First-principles data

Compound  System  Method  Remark  Bader charge of the attacked Ta [e]  Bader charge of the leaving O [e]  Bader charge of the molecule's O [e]  Bader charge of the transferred H [e]
amorphous Ta2O5  reaction Ta-O + CH3OH → Ta-OCH3 + H-O of one molecule with one Ta-O bond, at one 1.97 Å bond picked for a low transition state and for a low product, with the attacked Ta bonded to 6 O, and the leaving O to 2 Ta at an angle of 171° to the bond, at the transition state  r²SCAN+rVV10  a learned potential made the glass; other bonds change too; the attacked bond doesn't fully break  2.93  -1.26  -1.22  0.62